compound; symmetry; system; functional; remark; result
bare wurtzite ZnO(10-10); -; reaction Zn* + 2 CF3COOH(g) → Zn vacancy holding 2 H + Zn(CF3COO)2(g) at a top Zn atom (originally bonded to 3 O), 1.34 nm² cell; RPBE//r²SCAN+rVV10; r2SCAN+rVV10 missed its lab check on which materials etch; overall energy of reaction per atom etched -0.54 eV
an isolated pair of neutral F and Nb atoms; -; lowest electronic state found, relative to the separate atoms; scalar-relativistic LDA; not checked against measurements; "interaction energy at a separation of 1.1 Å 23.19 eV; interaction energy at a separation of 1.2 Å 10.94 eV; interaction energy at a separation of 1.3 Å 3.197 eV; interaction energy at a separation of 1.4 Å -1.570 eV; interaction energy at a separation of 1.5 Å -4.343 eV; interaction energy at a separation of 1.6 Å -5.800 eV"
α-quartz SiO2; P3221; Ir on Si's site, net spin 2 μB at charge -1 and 1 μB at charge -2; DD-r²SCAN; such values missed their lab check; "free-to-bound emission linewidth at 0 K (electron capture in charge state -1) 0.60 eV; spectral width of the emission at T = 0 K (h⁺ capture, initial q = -2) 0.57 eV"
clean monoclinic HfO₂(-111); -; ordered monolayer of the alcohol C10H5F17O (R-OH → RO* + H*, R = 1H,1H,2H,2H-perfluorodecyl, H* on a surface anion), 3.44 molecules per nm², 3 per cell; rev-vdW-DF2; "this kind of calculation missed its lab check; such changes were mostly too negative; protons moved, so the layer isn't quite the equation's product"; ΔWF upon coating (vacuum-level offset, band bending not included) 0.09 eV
reaction H₂O₂ + Zn(OH)(OIn(OH)₂(H₂O))(H₂O)₂ → In(OH)₂(OOH)(H₂O) + Zn(OH)₂(H₂O)₂ in water; -; undissociated molecules at 1 mol/L in pure water, no explicit solvent; LC-ωPBE-D3(BJ)/SMD//B3LYP-D4; checked against only a few measurements; reaction Gibbs energy ΔrG at 25 °C 77.2 kJ mol⁻¹
a-In–Ga–Zn–O with cation ratio In:Ga:Zn = 2:1:1; -; "O atom (bonded to 1 In, 1 Ga and 1 Zn; 2.74 Å from the defect) at an O vacancy holding one H (charge +1; as H on metal; the missing O was bonded to 2 In and 1 Ga; nearest metals In at 2.1 Å, In at 2.1 Å, Ga at 2.8 Å, Zn at 3.7 Å and Ga at 3.9 Å)"; HSE06 on r²SCAN geometries; "such values missed their lab check; a learned potential made the glass; includes a lasting rearrangement of the glass"; ¹⁷O quadrupole coupling constant (C_Q) 5.38 MHz
single gas-phase pair of neutral Li and Tl atoms; -; lowest electronic state found, relative to the separate atoms; scalar-relativistic Hartree-Fock; "not checked against measurements; lacks spin-orbit coupling, which matters here"; "interaction energy at a separation of 2.2 Å 0.416 eV; interaction energy at a separation of 2.4 Å 0.000 eV"
the gas-phase reaction Al(CH3CH(CH3)O)(CH3)2 → Al(CH3)3 + CH3CHO; -; -; ωB97M-V//PBE0-D3(BJ); "this method missed its lab check on main-group barriers; the saddle lies below the separated products"; activation enthalpy ΔH‡ at 298 K, one step 161.5 kJ mol⁻¹
H-capped silicon (100)-(2×1) surface, one H on each atom of the dimers; -; reaction GeCl4 → GeCl3* + Cl*, 1.18 nm² cell; HSE06-D3(BJ)//r²SCAN+rVV10; r2SCAN+rVV10 missed its lab check on barriers; "barrier height measured from the adsorbed state 2.37 eV; TS energy relative to separated reactants 1.89 eV"
C-type Y₂O₃; -; O monovacancy, charge -1, spin 1/2, about C1 symmetry, nucleus: O with 4 Y at 2.21 to 2.33 Å, 2.33 Å from the atom with the most spin; HSE06; -; p-orbital spin population in the atom's PAW sphere 0.009 electrons
I atom transfer from adsorbed SiF₂I to the Si-terminated C54-TiSi₂(111) surface, leaving SiF₂*; -; -; rev-vdW-DF2; -; "Si-I bond length in the transition state (breaking bond) 3.35 Å; transition-state imaginary-mode wavenumber with immobile slab atoms, sign dropped 22 cm^-1; net charge on the adsorbate at the saddle point (Bader partitioning) -0.54 e; ΔZPE‡ (forward) -0.01 eV"
free-standing (111) slab of polar orthorhombic (Pca21) Hf₀.₅Zr₀.₅O₂ with 5 cation layers; -; polar axis c, Hf and Zr in alternate planes, at -3% biaxial strain, bare, faces named by its polarization as cut; r²SCAN+rVV10; "not checked against measurements; the film left that phase as it relaxed, and what it became depends on the search"; "eff. coordination no., cation layer 1 from the positive-polarization side 6.5; eff. coordination no., cation layer 2 from the positive-polarization side 7.1; eff. coordination no., cation layer 3 from the positive-polarization side 6.9; eff. coordination no., cation layer 4 from the positive-polarization side 6.9; eff. coordination no., cation layer 5 from the positive-polarization side 6.2"
unsaturated bond on a Si atom bonded to three other Si atoms, close to the interface of Si₂N₂O on Si(001); -; 1.0 Å into the Si from interface 2, total charge -1, reaction: Si-H + H in a bond of the channel → bare Si + H2; HSE06; "one path at one site in one model; the bonds that change differ from those named; the products have a lower arrangement; this method missed its lab check"; energy of the final state relative to the neutral dangling bond alone, H2 in the gas and an electron at the conduction edge of Si 0.68 eV
B2 CaCd; Pm-3m, cubic; r2SCAN structure; r²SCAN + spin-orbit coupling; -; "areal ballistic conductance for transport normal to the (001) plane 0.591 ×10¹⁵ S/m²; areal ballistic conductance for transport normal to the (110) plane 0.705 ×10¹⁵ S/m²; areal ballistic conductance for transport normal to the (111) plane 0.763 ×10¹⁵ S/m²"
orthorhombic Hf₀.₅Zr₀.₅O₂ MIM capacitor with (111)-oriented TiN electrodes, 5.6 added O atoms per nm² and one Hf replaced by Al; -; 3.1 Å from the electrode's outer plane at interface 1, in the orthorhombic Hf0.5Zr0.5O2, at a site bonded to 7 O, 6.3×10¹³ per cm²; r2SCAN; "one site in one model; the oxide holds a little charge at the Fermi level; only its sign was checked against measurements"; shift in electron barrier height (positive if the EWF increases) 0.14 eV
pseudomorphic Cu on Ru(0001); -; -; rev-vdW-DF2; the same calculation in r2SCAN+rVV10 missed its lab check on wetting; "per-atom energy of deposited monolayer 1 relative to the unstrained bulk metal (negative if the film wets the substrate) -0.26 eV; ΔE per atom for adding monolayer 2 from unstrained bulk metal 0.02 eV; ΔE per atom for adding monolayer 3 from unstrained bulk metal 0.06 eV; energy per unit area to cover the bare substrate with one monolayer taken from the bulk metal -0.65 J m⁻²; −E_ads per atom for the first monolayer, relative to free atoms (positive = bound) 3.86 eV; energy per atom to bury the first monolayer beneath the top substrate layer 0.97 eV"
the reaction CH3C(CH3)O* + O* → CH3C(CH2)O* + OH* on Cu(111); -; -; harmonic transition-state theory on RPBE//rev-vdW-DF2; a lower minimum lies just before the saddle; "log10 k_fwd (s⁻¹ per site, unit coverages) at 200 °C 8.1; log10 k_fwd (s⁻¹ per site, unit coverages) at 300 °C 8.7; log10 k_fwd (s⁻¹ per site, unit coverages) at 400 °C 9.1"
an isolated pair of neutral Na and Cd atoms; -; lowest electronic state found; scalar-relativistic r²SCAN; -; "energy of the highest occupied orbital at an internuclear distance of 1.8 Å -2.87 eV; energy of the highest occupied orbital at an internuclear distance of 2 Å -2.87 eV; energy of the highest occupied orbital at an internuclear distance of 2.2 Å -2.88 eV; energy of the highest occupied orbital at an internuclear distance of 2.4 Å -2.91 eV; energy of the highest occupied orbital at an internuclear distance of 2.6 Å -2.95 eV; energy of the highest occupied orbital at an internuclear distance of 2.8 Å -2.99 eV"
amorphous In-Ga-Zn oxide (In:Ga:Zn = 1:3:6); -; "O atom (bonded to 2 Ga and 1 Zn; 2.95 Å from the defect) at an O vacancy holding one H (charge +1; as H on metal; the missing O was bonded to 1 In, 1 Ga and 1 Zn; nearest metals Ga at 2.0 Å, Zn at 2.3 Å, In at 2.7 Å, Zn at 3.3 Å and Zn at 3.5 Å)"; r2SCAN; "not checked against measurements; a learned potential made the glass; includes a lasting rearrangement of the glass; without the cell's charged background, about 0.2 eV higher per unit of positive charge; with the core hole its sign may differ"; "initial-state O 1s core-level shift (CLS) from the mean O binding energy in the defect-free film 0.01 eV; O 1s binding energy shift in the initial-state approximation, relative to the same atom without the defect -0.06 eV"
otherwise clean Si(001)-2×1, with one C atom in the nearest like top site that isn't bonded to the site; -; reaction H* + H* → H2(g) (recombinative desorption) at neighbouring atoms of two dimers in one row (Si-H and Si-H), 2.36 nm² cell; transition-state theory on HSE06-D3(BJ)//r²SCAN+rVV10; "r2SCAN+rVV10 missed its lab check on barriers; a bare dimer is flat rather than buckled in some state; a state with two lone dangling bonds may have a lower, spin-polarized form"; "log10(k/s⁻¹) at 400 °C -2.6; log10(k/s⁻¹) at 600 °C 1.2; log10(k/s⁻¹) at 800 °C 3.6; log10(k/s⁻¹) at 1000 °C 5.2"
V_O–2H complex near the interface of a-Al₂O₃ on a-InGaZn₄O₇; -; 0.7 Å into the amorphous Al2O3 from interface 1; r2SCAN; "one site in one model; the passivant doesn't stay bonded at the defect; this method missed its lab check"; "O-H bond length, charge state +4 0.979 Å; harmonic O-H stretch frequency at charge +4 3504 cm^-1; O-H stretching-mode wavenumber including anharmonicity, charge state +4 3282 cm^-1; harmonic O–D stretching frequency, charge state +4 2551 cm^-1; anharmonic O-deuterium stretching vibrational frequency in the +4 charge state 2433 cm^-1"
IrF₃⁺ formation from gaseous IrHF₃⁺ by neutral loss of H; -; -; ωB97M-V//ωB97X-D3(BJ); "not checked against measurements; includes a large, rough spin-orbit shift; a ground state's spin is unsure"; dissociation energy at 0 K 3.04 eV
gaseous RhH(OAc)2⁺; -; doublet, cation of: bis(acetato)hydridorhodium; ωB97X-D3(BJ); -; maximum O–Rh–O valence angle 177 °
Ir; Fm-3m, cubic; Sn on a lattice site; LAK + defect scattering theory; -; Δρ0/c in the dilute limit 4.22 μΩ cm per at.%